Calculated properties

crystal  system  theory  remark  kinetic energy of the H2O along the normal (at 6.47 fs) [eV]  kinetic energy of the H2O along the normal (at 14.95 fs) [eV]  kinetic energy of the H2O along the normal (at 33.98 fs) [eV]  kinetic energy of the H2O along the normal (at 121.77 fs) [eV]  kinetic energy of the H2O along the normal (at 147.99 fs) [eV]  kinetic energy of the H2O along the normal (at 173.53 fs) [eV]
(0001) surface of α-quartz SiO2 bearing 9.7 geminal silanols per nm², with 4.2 HCl per nm² added  recoil ejection of H2O from the surface, 7.016 eV center-of-mass recoil of H2O along the outward normal, with its O atom 3.30 Å below the highest atom and 1 O-Si bond to the substrate, cell area 1.44 nm², T = 0 K, one trajectory  r²SCAN molecular dynamics  may be off, as the trajectory didn't conserve energy well  5.14  1.84  0.13  0.31  0.35  0.37